Computed values

DFT (r2SCAN) run on a-Ga-Zn-O (cation ratio Ga:Zn = 1:5), Zn atom (bonded to 4 O; 2.42 Å from the defect) at an O vacancy (charge +2; the missing O was bonded to 1 Ga and 3 Zn; nearest metals Zn at 2.2 Å, Zn at 2.4 Å, Zn at 2.8 Å, Ga at 2.9 Å and Ga at 3.1 Å) (remark: not checked against measurements; a learned potential made the glass; includes a lasting rearrangement of the glass; without the cell's charged background, about 0.2 eV higher per unit of positive charge; with the core hole its sign may differ) finished: initial-state zinc 1s core-electron binding energy minus its mean value in the film without defects = 0.26 eV, defect-induced initial-state shift in the Zn 1s binding energy of the same atom = 0.20 eV
DFT (r2SCAN) run on a-Ga-Zn-O (cation ratio Ga:Zn = 1:2), Zn atom (bonded to 4 O; 3.60 Å from the defect) at an O vacancy with one H 2.4 Å away (charge -1; as H on metal; the missing O was bonded to 1 Ga and 3 Zn; the metals nearest to the vacant site are Zn at 1.6 Å, Ga at 1.8 Å, Zn at 2.0 Å, Zn at 2.5 Å and Zn at 3.5 Å) (remark: not checked against measurements; a learned potential made the glass; metals trap two of the electrons, and in HSE06 such forms are almost never as stable as charge +1; without the cell's charged background, about 0.2 eV higher per unit of positive charge; with the core hole its sign may differ) finished: initial-state zinc 1s core-electron binding energy minus its mean value in the film without defects = -0.06 eV, defect-induced initial-state shift in the Zn 1s binding energy of the same atom = -0.03 eV
DFT (r2SCAN) run on a-In-Zn-O (cation ratio In:Zn = 1:2), Zn atom (bonded to 4 O; 3.32 Å from the defect) at an O vacancy holding one H (charge -1; as H on metal; the missing O was bonded to 4 Zn; nearest metals Zn at 1.7 Å, Zn at 1.7 Å, Zn at 1.9 Å, Zn at 2.3 Å and Zn at 3.2 Å) (remark: not checked against measurements; a learned potential made the glass; it may ionize in a larger cell; metals trap two of the electrons, and in HSE06 such forms are almost never as stable as charge +1; without the cell's charged background, about 0.2 eV higher per unit of positive charge; with the core hole its sign may differ) finished: initial-state zinc 1s core-electron binding energy minus its mean value in the film without defects = 0.05 eV, defect-induced initial-state shift in the Zn 1s binding energy of the same atom = -0.02 eV
DFT (r2SCAN) run on a-In-Zn-O (cation ratio In:Zn = 1:5), Zn atom (bonded to 3 O and 1 H; to 4 O without the defect; 1.67 Å from the defect) at an O vacancy holding two H (charge 0; as two H on metals; the missing O was bonded to 4 Zn; nearest metals Zn at 1.9 Å, Zn at 1.9 Å, Zn at 2.3 Å, Zn at 2.4 Å and Zn at 3.1 Å) (remark: not checked against measurements; a learned potential made the glass; with the core hole its sign may differ) finished: initial-state zinc 1s core-electron binding energy minus its mean value in the film without defects = 0.83 eV, defect-induced initial-state shift in the Zn 1s binding energy of the same atom = 0.82 eV
DFT (r2SCAN) run on amorphous In-Zn oxide (In:Zn = 1:3), Zn atom (bonded to 3 O; to 4 O without the defect; 1.79 Å from the defect) at an O vacancy (charge 0; the missing O was bonded to 2 In and 2 Zn; nearest metals Zn at 1.8 Å, In at 2.2 Å, In at 2.2 Å, Zn at 2.4 Å and Zn at 3.1 Å) (remark: not checked against measurements; a learned potential made the glass; it may ionize in a larger cell; with the core hole its sign may differ) finished: initial-state zinc 1s core-electron binding energy minus its mean value in the film without defects = 0.91 eV, defect-induced initial-state shift in the Zn 1s binding energy of the same atom = 0.83 eV
DFT (r2SCAN) run on a-In-Zn-O (cation ratio In:Zn = 2:1), Zn atom (bonded to 5 O; 3.89 Å from the defect) at an O vacancy holding two H (charge +2; as one H on metal and a hydroxyl; the missing O was bonded to 4 In; nearest metals In at 1.9 Å, In at 2.0 Å, In at 2.4 Å, In at 2.6 Å and In at 3.3 Å) (remark: not checked against measurements; a learned potential made the glass; includes a lasting rearrangement of the glass; without the cell's charged background, about 0.2 eV higher per unit of positive charge; with the core hole its sign may differ) finished: initial-state zinc 1s core-electron binding energy minus its mean value in the film without defects = 0.07 eV, defect-induced initial-state shift in the Zn 1s binding energy of the same atom = 0.25 eV